First-principles data

orthorhombic GaCuTi in Immm, orthorhombic
functional: r²SCAN
magnitude of the Cu quadrupole coupling constant: 11.3 MHz
highest NQR transition frequency for Cu: 6.49 MHz
V_zz at the Ga nucleus: 7.53 ×10²¹ V/m²
electric field gradient asymmetry η at the gallium nucleus: 0.54
magnitude of the Ga quadrupole coupling constant: 31.1 MHz
highest NQR transition frequency for Ga: 16.3 MHz

orthorhombic Ni6MoTa in Pmm2, orthorhombic
functional: r²SCAN
magnitude of the Mo quadrupole coupling constant: 1.64 MHz
highest NQR transition frequency for Mo: 0.443 MHz

tetragonal GaRh6Mo in P4/mmm, tetragonal
functional: r²SCAN
magnitude of the Ga quadrupole coupling constant: 4.34 MHz
highest NQR transition frequency for Ga: 2.17 MHz

hexagonal Ta3CoS6 in P6322, hexagonal
functional: r²SCAN
magnitude of the S quadrupole coupling constant: 5.43 MHz
highest NQR transition frequency for S: 2.80 MHz